Relaxed structures from a DFT study of a Si vacancy near the interface of SiO2 on relaxed Si0.25Ge0.75(001)

They can include metastable forms and reference structures, such as a clean host or a free molecule. Learned potentials proposed many of the starting structures, and made any amorphous part.

A periodic cell (Ge70H4O72Si65, charge -3, net moment 1 μB), relaxed in r2SCAN:
211
Lattice="11.2212 0 0 0 11.2212 0 0.0683 0.5976 30.4881" pbc="T T T"
O 10.536 5.591 0.093
O 11.108 0.341 0.327
O 3.549 11.12 0.444
Ge 6.644 1.18 0.537
Ge 1.644 7.441 0.522
O 5.353 9.299 0.477
Si 4.826 4.867 0.749
Si 6.678 6.406 0.677
Si 0.957 1.487 0.815
Si 10.068 10.393 0.849
Si 9.632 4.505 0.908
Si 5.875 8.35 1.726
Si 2.737 0.38 1.829
Ge 5.642 2.965 1.931
Ge 2.906 5.817 1.855
Ge 8.325 0.197 2.037
Ge 0.064 8.674 1.972
Ge 11.051 3.05 2.111
Ge 8.279 5.77 2.306
Ge 4.141 1.633 3.331
Ge 1.441 4.438 3.338
Ge 4.27 7.281 3.279
Ge 7.011 9.835 3.326
Ge 1.54 10.051 3.337
Ge 9.821 7.296 3.427
Ge 9.681 1.625 3.522
Ge 6.977 4.228 3.59
Ge 5.552 0.116 4.693
Si 2.868 8.649 4.747
Ge 11.21 0.16 4.752
Si 2.794 3.032 4.767
Ge 5.526 5.775 4.781
Ge 11.223 5.811 4.78
Si 8.437 8.639 4.835
Si 8.404 2.972 4.984
Ge 1.393 1.618 6.14
Ge 7.019 7.193 6.149
Ge 1.432 7.258 6.138
Ge 6.962 1.523 6.199
Si 4.141 4.397 6.181
Si 9.825 4.407 6.208
Si 4.185 10 6.158
Si 9.808 10.011 6.189
Ge 5.592 8.627 7.544
Ge 2.8 0.176 7.553
Ge 8.417 0.165 7.611
Ge 5.55 2.996 7.569
Ge 11.206 3.009 7.58
Ge 2.786 5.807 7.581
Ge 8.416 5.79 7.582
Ge 11.197 8.617 7.576
Ge 4.153 1.606 9.016
Ge 9.789 1.631 9.035
Ge 1.392 4.389 9.015
Ge 7.008 4.375 9.007
Ge 4.192 7.237 9
Ge 9.771 7.224 9.026
Ge 1.395 10.002 9.013
Ge 6.995 9.986 9.022
Si 2.794 3.02 10.412
Si 8.417 3.039 10.44
Ge 5.585 5.801 10.415
Ge 11.161 5.76 10.416
Si 2.809 8.625 10.404
Si 8.372 8.617 10.422
Ge 5.573 11.417 10.428
Ge 11.177 11.394 10.44
Ge 1.392 7.188 11.75
Ge 1.397 1.638 11.809
Ge 7.035 1.626 11.814
Si 4.169 4.397 11.774
Ge 6.972 7.243 11.845
Si 4.17 10.001 11.789
Si 9.728 9.997 11.777
Si 9.763 4.415 11.861
Ge 11.098 8.53 13.088
Ge 11.159 2.997 13.246
Ge 5.607 3.093 13.186
Ge 2.749 5.721 13.189
Ge 8.315 11.316 13.24
Ge 2.829 11.425 13.19
Ge 8.475 5.923 13.279
Ge 5.56 8.695 13.253
Ge 1.284 9.971 14.408
Ge 9.754 1.541 14.633
Ge 4.288 1.639 14.616
Ge 4.032 7.245 14.577
Ge 1.402 4.32 14.718
Ge 7.024 4.504 14.667
Ge 9.754 7.402 14.826
Ge 7.194 9.73 14.804
Si 2.52 8.586 15.913
Ge 5.714 11.323 15.945
Si 8.386 3.006 15.991
Ge 5.514 5.974 16.016
Ge 11.016 11.108 15.992
Si 2.788 2.849 16.07
Ge 11.208 5.798 16.08
O 6.326 7.489 16.743
Ge 3.682 10.357 16.984
Si 1.847 0.752 17.125
Si 9.812 9.052 17.103
Si 7.175 1.52 17.333
Si 0.687 7.767 17.275
Si 4.248 4.325 17.377
Ge 9.888 4.216 17.451
Si 7.552 7.933 17.735
H 10.881 3.168 17.986
O 8.385 0.902 18.317
O 7.877 6.454 18.408
Si 5.513 2.653 18.507
H 3.88 9.992 18.459
O 3.354 5.114 18.565
O 9.851 9.898 18.602
O 1.79 0.753 18.812
O 4.312 1.584 18.887
O 1.001 7.708 18.929
Si 8.919 5.525 19.207
Si 9.041 11.063 19.355
Si 2.895 1.577 19.654
O 0.948 5.238 19.747
O 2.246 3.036 19.773
Si 2.421 4.612 19.785
Si 6.891 9.06 19.828
O 9.981 6.542 19.925
O 6.077 3.145 19.962
Si 0.358 6.716 20.023
O 7.776 10.403 20.149
O 5.344 9.473 20.287
O 10.063 0.581 20.425
O 8.125 4.76 20.418
Si 6.695 4.239 20.947
O 7.339 7.948 20.981
O 5.633 5.457 21.06
O 3.207 1.068 21.152
O 3.053 5.004 21.221
O 3.932 7.459 21.243
O 0.733 7.214 21.52
Si 4.52 8.93 21.574
Si 4.249 5.947 21.709
Si 10.638 11.435 21.897
O 3.284 9.856 22.046
O 10.089 9.943 22.174
O 1.028 11.372 22.161
Si 2.648 11.329 22.306
O 6.881 3.498 22.368
Si 7.028 7.952 22.561
O 5.61 8.735 22.789
O 10.021 1.24 22.992
Si 0.555 6.944 23.092
O 6.965 6.452 23.161
O 4.273 5.845 23.328
O 11.069 5.522 23.392
O 8.187 8.654 23.409
Si 9.696 9.155 23.511
O 3.176 0.602 23.768
O 1.976 7.017 23.842
O 10.805 8.031 23.774
Si 6.632 3.036 23.883
O 5.266 2.196 24.06
O 7.8 1.996 24.293
Si 9.413 1.958 24.302
O 9.918 3.47 24.312
Si 3.261 6.312 24.5
Si 10.192 5.004 24.646
Si 7.223 5.908 24.663
Si 4.131 1.355 24.846
O 6.631 4.395 24.793
O 9.672 10.106 24.783
O 8.823 5.835 24.861
O 2.851 5.011 25.352
O 3.979 7.397 25.453
O 3.236 2.432 25.649
O 9.887 1.251 25.685
O 6.565 6.967 25.715
O 4.785 11.562 25.948
O 11.031 5.131 26.012
Si 10.26 10.932 26
O 0.65 10.764 26.107
Si 3.262 3.858 26.398
Si 5.237 7.579 26.455
O 5.272 9.149 26.881
O 4.688 4.167 27.084
Si 4.537 10.568 27.226
O 9.61 10.348 27.362
O 2.928 10.393 27.352
Si 1.456 11.011 27.5
O 2.215 3.823 27.602
Si 10.763 5.063 27.602
O 1.385 1.368 27.791
O 5.032 6.691 27.788
O 9.249 5.544 27.921
O 10.974 3.533 28.138
Si 5.26 5.143 28.244
O 6.825 4.743 28.331
O 0.597 6.082 28.298
Si 1.212 2.851 28.39
Si 10.316 9.766 28.705
O 0.658 10.24 28.674
O 5.034 11.162 28.662
O 10.362 8.161 28.811
Si 8.098 5.423 29.057
Si 0.183 7.098 29.51
O 4.536 4.963 29.671
O 7.588 6.84 29.688
H 7.383 2.318 29.765
O 1.581 2.828 29.948
O 9.503 10.38 29.945
O 8.691 4.466 30.242
Si 5.088 11.342 30.314
H 2.706 9.055 30.443

A periodic cell (Ge70H4O72Si65, charge -2), relaxed in r2SCAN:
211
Lattice="11.2212 0 0 0 11.2212 0 0.0683 0.5976 30.4881" pbc="T T T"
O 10.592 5.535 0.084
O 11.149 0.323 0.33
O 3.581 11.126 0.422
Ge 6.687 1.171 0.504
Ge 1.687 7.419 0.487
O 5.379 9.292 0.451
Si 4.809 4.811 0.71
Si 6.69 6.378 0.716
Si 0.982 1.487 0.815
Si 10.099 10.379 0.824
Si 9.646 4.483 0.892
Si 5.896 8.367 1.715
Si 2.775 0.374 1.815
Ge 5.683 2.935 1.934
Ge 2.924 5.808 1.872
Ge 8.359 0.186 2.035
Ge 0.112 8.648 1.956
Ge 11.062 3.033 2.113
Ge 8.324 5.754 2.311
Ge 4.183 1.6 3.328
Ge 1.467 4.408 3.337
Ge 4.317 7.262 3.284
Ge 7.058 9.816 3.321
Ge 1.597 10.027 3.312
Ge 9.874 7.274 3.419
Ge 9.724 1.595 3.527
Ge 7.03 4.197 3.588
Si 2.927 8.623 4.744
Ge 5.603 11.309 4.691
Ge 0.055 0.136 4.754
Si 2.841 3.007 4.758
Ge 5.589 5.749 4.798
Ge 0.043 5.791 4.782
Si 8.491 8.614 4.827
Si 8.452 2.946 4.994
Ge 1.45 1.601 6.141
Ge 1.486 7.23 6.13
Ge 7.01 1.493 6.195
Si 4.188 4.368 6.176
Si 9.874 4.388 6.212
Ge 7.08 7.172 6.155
Si 4.243 9.975 6.156
Si 9.869 9.983 6.177
Ge 5.643 8.6 7.549
Ge 2.862 0.16 7.551
Ge 0.042 2.989 7.582
Ge 5.603 2.967 7.56
Ge 2.839 5.78 7.572
Ge 8.477 5.77 7.598
Ge 0.039 8.599 7.57
Ge 8.481 11.361 7.591
Ge 4.221 1.583 9.021
Ge 9.854 1.594 9.02
Ge 7.059 4.333 9.001
Ge 1.455 4.368 9.013
Ge 4.237 7.202 8.994
Ge 9.848 7.204 9.027
Ge 1.467 9.984 9.008
Ge 7.069 9.96 9.001
Si 2.859 2.999 10.413
Si 8.498 3.008 10.419
Ge 0.023 5.746 10.424
Ge 5.637 5.769 10.396
Si 2.856 8.587 10.405
Si 8.44 8.606 10.405
Ge 0.027 11.368 10.429
Ge 5.66 11.385 10.417
Ge 1.478 1.605 11.804
Ge 7.109 1.604 11.808
Si 4.229 4.371 11.779
Si 9.782 4.433 11.829
Ge 7.118 7.125 11.797
Ge 1.407 7.227 11.796
Si 9.879 9.903 11.765
Si 4.245 9.973 11.759
Ge 5.619 8.541 13.141
Ge 11.217 3.031 13.174
Ge 5.724 3.108 13.185
Ge 2.809 5.748 13.183
Ge 8.53 11.325 13.171
Ge 2.886 11.352 13.186
Ge 10.914 8.279 13.252
Ge 8.776 6.114 13.359
Ge 1.301 9.844 14.307
Ge 4.376 1.616 14.531
Ge 7.214 9.758 14.542
Ge 9.856 1.605 14.622
Ge 7.14 4.588 14.588
Ge 4.166 7.184 14.621
Ge 1.329 4.445 14.688
Ge 8.772 8.163 15.888
Si 2.658 8.591 15.865
Ge 0.119 11.324 15.888
Si 2.864 2.908 16.007
Si 8.428 3.044 15.95
Ge 5.835 11.293 15.953
Ge 5.603 5.898 16.111
Ge 10.975 6.031 16.098
Ge 3.789 10.359 16.972
Si 2.065 0.855 17.069
Si 10.398 9.509 17.101
Si 7.235 1.546 17.289
Si 4.263 4.307 17.346
Si 0.88 7.863 17.28
Ge 9.887 4.232 17.479
Si 7.097 7.315 17.451
H 10.949 3.229 17.958
O 8.421 0.946 18.306
O 6.556 8.546 18.441
H 3.976 10.006 18.449
Si 5.562 2.675 18.477
O 3.317 5.069 18.517
O 7.656 6.218 18.524
O 9.892 9.956 18.622
O 1.89 0.799 18.745
O 1.071 7.703 18.944
O 4.402 1.618 18.988
Si 8.886 5.47 19.26
Si 9.018 11.096 19.351
Si 2.95 1.576 19.686
O 0.903 5.203 19.686
O 6.277 3.203 19.848
Si 2.395 4.608 19.759
O 9.952 6.601 19.785
O 2.288 3.025 19.868
Si 6.693 9.155 19.929
Si 0.336 6.695 19.965
O 7.731 10.384 20.049
O 9.986 0.607 20.462
O 5.241 9.673 20.481
O 8.21 4.805 20.602
Si 6.734 4.248 20.963
O 5.609 5.413 21.042
O 7.18 8.008 20.996
O 3.195 0.968 21.158
O 3.001 5.097 21.175
O 3.984 7.492 21.254
O 0.671 7.148 21.486
Si 4.243 5.958 21.689
Si 4.441 8.973 21.708
Si 10.572 11.445 21.924
O 3.149 9.806 22.189
O 10.065 9.931 22.16
O 0.96 11.424 22.182
Si 2.572 11.321 22.347
O 6.81 3.45 22.362
Si 6.952 7.979 22.596
O 5.547 8.759 22.908
O 9.927 1.217 23.027
O 6.92 6.463 23.148
Si 0.509 6.883 23.058
O 4.246 5.829 23.308
O 11.026 5.463 23.376
O 8.151 8.668 23.393
Si 9.675 9.126 23.49
O 10.753 7.971 23.73
O 3.101 0.624 23.793
O 1.932 6.97 23.808
Si 6.567 3.03 23.888
O 5.189 2.217 24.068
Si 9.332 1.936 24.34
O 7.72 1.986 24.328
O 9.855 3.441 24.364
Si 3.222 6.282 24.475
Si 10.144 4.981 24.64
Si 7.182 5.907 24.647
O 6.582 4.401 24.777
O 8.782 5.828 24.844
O 9.696 10.064 24.771
Si 4.079 1.354 24.86
O 2.821 4.977 25.327
O 3.928 7.367 25.441
O 9.801 1.208 25.712
O 3.185 2.402 25.7
O 6.525 6.967 25.698
O 4.767 11.552 25.931
O 10.993 5.136 26
Si 10.236 10.901 25.997
O 0.631 10.791 26.113
Si 3.234 3.849 26.397
Si 5.191 7.57 26.433
O 5.223 9.136 26.865
O 4.676 4.159 27.055
Si 4.521 10.569 27.213
O 9.595 10.278 27.347
O 2.912 10.428 27.372
Si 1.434 11.03 27.506
O 2.203 3.843 27.616
Si 10.748 5.084 27.589
O 1.34 1.381 27.822
O 5.007 6.685 27.776
O 9.241 5.584 27.932
O 10.959 3.563 28.154
Si 5.252 5.136 28.206
O 6.82 4.749 28.311
O 0.598 6.107 28.257
Si 1.194 2.873 28.4
O 5.056 11.157 28.641
Si 10.307 9.746 28.7
O 0.646 10.223 28.667
O 10.348 8.149 28.877
Si 8.083 5.429 29.052
Si 0.199 7.078 29.504
O 4.536 4.935 29.638
H 7.432 2.307 29.734
O 7.54 6.828 29.71
O 9.5 10.4 29.927
O 1.584 2.853 29.956
O 8.68 4.472 30.233
Si 5.112 11.338 30.287
H 2.753 9.029 30.413

A periodic cell (Ge70H4O72Si65, charge -2), relaxed in r2SCAN:
211
Lattice="11.2212 0 0 0 11.2212 0 0.0683 0.5976 30.4881" pbc="T T T"
O 10.531 5.595 0.102
O 11.124 0.335 0.337
O 3.559 11.126 0.443
Ge 6.653 1.19 0.512
Ge 1.651 7.434 0.494
O 5.365 9.302 0.451
Si 4.783 4.826 0.712
Si 6.671 6.386 0.723
Si 0.965 1.496 0.808
Si 10.074 10.388 0.824
Si 9.624 4.509 0.909
Si 5.87 8.379 1.72
Si 2.746 0.384 1.827
Ge 5.646 2.951 1.945
Ge 2.893 5.824 1.874
Ge 8.33 0.2 2.031
Ge 0.08 8.662 1.971
Ge 11.048 3.051 2.107
Ge 8.291 5.763 2.335
Ge 4.146 1.619 3.343
Ge 1.439 4.427 3.346
Ge 4.281 7.281 3.288
Ge 7.022 9.839 3.327
Ge 1.558 10.045 3.329
Ge 9.837 7.294 3.438
Ge 9.692 1.615 3.52
Ge 6.986 4.213 3.607
Ge 5.564 0.106 4.706
Ge 11.229 0.155 4.764
Si 2.802 3.025 4.775
Ge 5.542 5.768 4.81
Ge 11.229 5.805 4.794
Si 2.89 8.638 4.755
Si 8.449 8.64 4.838
Si 8.415 2.956 4.998
Ge 1.446 7.248 6.145
Ge 6.968 1.514 6.213
Ge 1.401 1.619 6.152
Si 4.145 4.389 6.195
Si 9.83 4.403 6.218
Ge 7.034 7.198 6.159
Si 4.198 9.993 6.169
Si 9.817 10.01 6.197
Ge 2.806 0.175 7.562
Ge 8.427 0.159 7.623
Ge 5.557 2.99 7.58
Ge 11.212 3.006 7.594
Ge 2.794 5.801 7.595
Ge 8.424 5.788 7.594
Ge 5.602 8.622 7.56
Ge 11.209 8.616 7.579
Ge 4.162 1.6 9.027
Ge 9.797 1.625 9.046
Ge 1.399 4.385 9.027
Ge 7.015 4.371 9.015
Ge 4.199 7.231 9.01
Ge 9.784 7.221 9.032
Ge 1.402 9.999 9.021
Ge 7.006 9.982 9.035
Si 2.8 3.014 10.419
Si 8.424 3.034 10.444
Ge 5.593 5.797 10.423
Ge 11.169 5.757 10.426
Si 2.817 8.621 10.409
Si 8.384 8.613 10.428
Ge 5.582 11.413 10.438
Ge 11.186 11.391 10.449
Ge 1.404 1.635 11.818
Ge 7.042 1.626 11.82
Si 4.176 4.393 11.779
Ge 1.4 7.187 11.756
Ge 6.982 7.239 11.848
Si 4.175 9.998 11.794
Si 9.736 9.993 11.784
Si 9.768 4.41 11.865
Ge 11.102 8.524 13.093
Ge 5.614 3.091 13.191
Ge 2.756 5.718 13.193
Ge 8.323 11.314 13.244
Ge 2.835 11.421 13.196
Ge 11.165 2.995 13.252
Ge 8.481 5.917 13.28
Ge 5.567 8.691 13.255
Ge 1.288 9.967 14.409
Ge 9.758 1.54 14.638
Ge 4.293 1.637 14.618
Ge 4.039 7.242 14.579
Ge 1.406 4.32 14.723
Ge 7.03 4.504 14.669
Ge 9.751 7.397 14.826
Ge 7.198 9.729 14.803
Si 2.527 8.586 15.912
Ge 5.718 11.321 15.944
Si 8.39 3.007 15.992
Ge 5.52 5.974 16.018
Ge 11.021 11.108 15.992
Si 2.795 2.85 16.072
Ge 11.207 5.798 16.08
O 6.333 7.495 16.731
Ge 3.688 10.356 16.983
Si 1.853 0.751 17.124
Si 9.821 9.061 17.114
Si 7.177 1.52 17.331
Si 0.694 7.768 17.274
Si 4.254 4.327 17.382
Ge 9.89 4.215 17.454
Si 7.552 7.935 17.734
H 10.885 3.167 17.985
O 8.389 0.9 18.306
O 7.877 6.454 18.399
Si 5.517 2.651 18.51
H 3.888 9.992 18.456
O 3.355 5.12 18.56
O 9.858 9.902 18.609
O 1.794 0.751 18.808
O 4.315 1.582 18.885
O 1.005 7.71 18.925
Si 8.918 5.529 19.205
Si 9.04 11.069 19.354
Si 2.896 1.579 19.651
O 0.945 5.239 19.737
O 2.247 3.039 19.757
Si 2.418 4.615 19.778
Si 6.887 9.064 19.825
O 9.98 6.55 19.915
O 6.088 3.139 19.962
Si 0.358 6.718 20.017
O 7.772 10.407 20.141
O 5.34 9.473 20.277
O 10.057 0.593 20.422
O 8.124 4.769 20.418
Si 6.697 4.241 20.946
O 7.335 7.951 20.976
O 5.628 5.453 21.055
O 3.202 1.076 21.151
O 3.046 5.004 21.216
O 3.929 7.458 21.232
O 0.73 7.212 21.516
Si 4.512 8.932 21.562
Si 4.244 5.948 21.701
Si 10.632 11.441 21.892
O 3.274 9.857 22.03
O 10.081 9.947 22.161
O 1.021 11.377 22.158
Si 2.641 11.329 22.296
O 6.883 3.504 22.369
Si 7.018 7.959 22.554
O 5.6 8.74 22.781
O 10.012 1.241 22.991
Si 0.547 6.948 23.086
O 6.954 6.46 23.157
O 4.266 5.85 23.322
O 11.066 5.525 23.396
O 8.176 8.662 23.404
Si 9.687 9.159 23.496
O 3.172 0.595 23.761
O 1.967 7.027 23.839
O 10.793 8.033 23.764
Si 6.626 3.041 23.881
O 5.255 2.208 24.057
O 7.789 1.997 24.298
Si 9.402 1.961 24.297
O 9.904 3.474 24.309
Si 3.25 6.316 24.489
Si 10.178 5.007 24.64
Si 7.214 5.913 24.656
Si 4.123 1.357 24.832
O 6.624 4.4 24.793
O 9.672 10.113 24.768
O 8.814 5.843 24.861
O 2.834 5.012 25.338
O 3.966 7.394 25.454
O 3.217 2.423 25.643
O 9.883 1.257 25.682
O 6.556 6.968 25.716
O 4.781 11.567 25.939
O 11.006 5.128 26.018
Si 10.258 10.936 25.982
O 0.648 10.768 26.102
Si 3.244 3.855 26.376
Si 5.227 7.583 26.446
O 5.262 9.151 26.884
O 4.675 4.165 27.061
Si 4.535 10.577 27.213
O 9.607 10.342 27.344
O 2.927 10.41 27.363
Si 1.45 11.016 27.493
O 2.202 3.825 27.589
Si 10.744 5.068 27.603
O 1.359 1.369 27.8
O 5.025 6.695 27.787
O 9.236 5.567 27.947
O 10.96 3.545 28.157
Si 5.247 5.142 28.211
O 6.811 4.744 28.334
O 0.585 6.087 28.295
Si 1.2 2.858 28.383
Si 10.311 9.768 28.684
O 0.655 10.23 28.667
O 5.041 11.178 28.65
O 10.344 8.166 28.831
Si 8.075 5.427 29.066
Si 0.168 7.095 29.504
O 4.517 4.95 29.641
H 7.392 2.334 29.744
O 7.531 6.83 29.723
O 1.585 2.836 29.943
O 9.499 10.396 29.924
O 8.667 4.477 30.256
Si 5.089 11.35 30.294
H 2.721 9.048 30.434

A periodic cell (Ge70H4O72Si65, charge -1, net moment 1 μB), relaxed in r2SCAN:
211
Lattice="11.2212 0 0 0 11.2212 0 0.0683 0.5976 30.4881" pbc="T T T"
O 10.539 5.592 0.125
O 11.121 0.328 0.342
O 3.558 11.121 0.446
Ge 6.654 1.183 0.512
Ge 1.656 7.433 0.502
O 5.36 9.297 0.457
Si 4.782 4.818 0.706
Si 6.668 6.379 0.721
Si 0.959 1.493 0.805
Si 10.072 10.38 0.824
Si 9.622 4.5 0.91
Si 5.867 8.37 1.718
Si 2.741 0.379 1.823
Ge 5.644 2.942 1.94
Ge 2.893 5.814 1.871
Ge 8.327 0.191 2.03
Ge 0.078 8.654 1.971
Ge 11.042 3.04 2.11
Ge 8.284 5.752 2.333
Ge 4.144 1.609 3.337
Ge 1.436 4.415 3.339
Ge 4.278 7.268 3.286
Ge 7.022 9.828 3.323
Ge 1.555 10.037 3.325
Ge 9.833 7.282 3.429
Ge 9.688 1.603 3.518
Ge 6.982 4.201 3.602
Ge 5.559 0.091 4.695
Si 2.886 8.626 4.748
Ge 11.226 0.143 4.758
Si 2.798 3.013 4.766
Ge 5.538 5.755 4.804
Ge 11.223 5.792 4.782
Si 8.445 8.624 4.832
Si 8.409 2.944 4.993
Ge 1.399 1.606 6.143
Ge 1.439 7.232 6.132
Ge 6.964 1.496 6.199
Si 4.141 4.374 6.185
Si 9.827 4.391 6.208
Ge 7.029 7.182 6.153
Si 4.195 9.979 6.16
Si 9.815 9.993 6.186
Ge 2.804 0.161 7.55
Ge 5.551 2.968 7.563
Ge 11.21 2.993 7.58
Ge 2.784 5.782 7.577
Ge 8.42 5.772 7.584
Ge 5.593 8.603 7.551
Ge 11.205 8.599 7.569
Ge 8.421 11.36 7.605
Ge 4.156 1.586 9.016
Ge 9.796 1.602 9.018
Ge 7.009 4.346 8.994
Ge 1.397 4.369 9.015
Ge 4.184 7.208 8.992
Ge 9.78 7.204 9.02
Ge 1.403 9.982 9.004
Ge 6.999 9.966 9.017
Si 2.795 2.996 10.412
Si 8.422 3.003 10.416
Ge 11.168 5.741 10.412
Ge 5.569 5.759 10.391
Si 2.805 8.598 10.399
Si 8.375 8.596 10.409
Ge 5.577 11.393 10.423
Ge 11.194 11.382 10.422
Si 9.748 9.979 11.743
Ge 1.407 1.614 11.81
Ge 7.027 1.615 11.803
Si 4.166 4.368 11.777
Si 9.774 4.367 11.827
Ge 1.392 7.166 11.755
Ge 6.967 7.19 11.795
Si 4.164 9.984 11.775
Ge 11.091 8.524 13.079
Ge 11.172 2.981 13.241
Ge 5.608 3.067 13.194
Ge 2.75 5.702 13.192
Ge 8.449 5.847 13.209
Ge 5.531 8.615 13.202
Ge 8.38 11.335 13.199
Ge 2.826 11.394 13.197
Ge 1.264 9.957 14.418
Ge 9.768 1.547 14.647
Ge 4.299 1.599 14.616
Ge 4.026 7.221 14.595
Ge 7.141 9.771 14.643
Ge 1.379 4.331 14.723
Ge 7.019 4.492 14.664
Ge 9.644 7.38 14.71
Si 2.511 8.58 15.913
Si 8.383 3.003 15.989
Ge 5.549 5.998 16.029
Ge 11.034 11.134 16.013
Ge 5.742 11.28 16.003
Si 2.813 2.86 16.076
Ge 11.12 5.833 16.064
O 6.379 7.544 16.71
Ge 3.678 10.33 17.005
Si 1.874 0.764 17.14
Si 9.855 9.175 17.234
Si 0.662 7.786 17.267
Si 7.2 1.516 17.354
Si 4.281 4.341 17.396
Ge 9.863 4.221 17.46
Si 7.558 7.963 17.767
H 10.895 3.196 17.959
O 8.42 0.916 18.326
O 7.894 6.482 18.399
Si 5.526 2.648 18.525
H 3.873 9.963 18.476
O 3.369 5.133 18.557
O 9.914 9.953 18.728
O 1.805 0.758 18.818
O 4.321 1.579 18.875
O 0.982 7.713 18.909
Si 8.911 5.537 19.219
Si 9.051 11.124 19.427
Si 2.909 1.587 19.662
O 2.267 3.05 19.746
O 0.952 5.245 19.705
Si 2.427 4.628 19.776
Si 6.892 9.096 19.85
O 9.983 6.547 19.921
O 6.1 3.128 19.973
Si 0.361 6.716 20.017
O 7.765 10.445 20.163
O 5.339 9.488 20.273
O 8.111 4.779 20.418
O 10.042 0.676 20.483
Si 6.692 4.24 20.963
O 7.341 7.97 20.977
O 5.619 5.447 21.053
O 3.223 1.091 21.158
O 3.038 5.025 21.214
O 3.941 7.469 21.23
O 0.744 7.206 21.508
Si 4.514 8.944 21.567
Si 4.244 5.958 21.709
Si 10.645 11.486 21.938
O 3.274 9.869 22.024
O 10.085 9.989 22.169
O 1.037 11.408 22.162
Si 2.655 11.345 22.306
O 6.888 3.508 22.381
Si 7.025 7.974 22.561
O 5.609 8.761 22.778
O 10.048 1.274 23.05
Si 0.552 6.954 23.085
O 6.955 6.474 23.155
O 4.266 5.858 23.325
O 11.063 5.536 23.396
O 8.187 8.679 23.397
Si 9.696 9.181 23.497
O 10.803 8.053 23.743
O 3.192 0.6 23.766
O 1.972 7.034 23.836
Si 6.633 3.053 23.9
O 5.261 2.225 24.074
O 7.795 2.009 24.315
Si 9.408 1.982 24.349
O 9.902 3.497 24.367
Si 3.249 6.321 24.497
Si 10.183 5.036 24.656
Si 7.22 5.933 24.659
Si 4.131 1.367 24.846
O 6.637 4.418 24.798
O 9.678 10.129 24.772
O 8.82 5.878 24.86
O 2.83 5.015 25.339
O 3.966 7.398 25.46
O 3.213 2.428 25.646
O 9.869 1.261 25.729
O 6.557 6.987 25.713
O 4.785 11.576 25.95
O 11.021 5.18 26.025
Si 10.255 10.938 26.001
O 0.646 10.775 26.112
Si 3.244 3.86 26.379
Si 5.228 7.591 26.451
O 5.261 9.157 26.889
O 4.68 4.172 27.052
Si 4.534 10.581 27.219
O 9.604 10.319 27.35
O 2.927 10.412 27.37
Si 1.45 11.017 27.503
O 2.21 3.828 27.598
Si 10.753 5.08 27.606
O 1.363 1.369 27.814
O 5.033 6.698 27.789
O 9.244 5.576 27.951
O 10.962 3.548 28.138
Si 5.253 5.143 28.206
O 6.816 4.743 28.331
O 0.597 6.08 28.319
Si 1.2 2.863 28.382
Si 10.312 9.758 28.691
O 0.654 10.227 28.674
O 5.043 11.179 28.657
O 10.348 8.156 28.849
Si 8.079 5.427 29.063
Si 0.172 7.089 29.521
O 4.522 4.945 29.636
H 7.397 2.329 29.748
O 7.533 6.826 29.727
O 1.57 2.847 29.947
O 9.495 10.387 29.928
O 8.672 4.474 30.252
Si 5.088 11.346 30.297
H 2.727 9.049 30.452
